Crystal; Space group; Case; Method; Remark; Computed electronic band gap [eV]
Sr5SeS3Te; Cm, No. 8; -; LMBJ; -; 3.11
Sn2Pb2SeTe3; R3m, No. 160; +1% (0001) biaxial strain; HLE16; doubtful: the cells may differ in a second way, such as a distortion that only some of them made, so their differences needn't come from the stated change; 0.95